crystal, case, method, remark, (+2/+1) charge-transition level measured from the valence-band top of bixbyite In2O3 [eV], transition level below conduction band of bixbyite In2O3 (+2/+1) [eV], +2/+1 trap level above the valence band edge of amorphous Al2O3 [eV], CTL (+2/+1) depth below the a-Al2O3 CBM [eV]
extra oxygen atom in an interstitial position near the boundary between Al2O3 (amorphous) and In2O3(001) (bixbyite), "0.0 Å into the amorphous Al2O3 from interface 2, bonded to 2 Al + 1 O at charge +2, bonded to 4 In at charge -2", hybrid DFT (HSE06), one site in one model; a metastable level; not converged with the cell's size; this method missed its lab check, 1.62, 0.99, 1.15, 4.29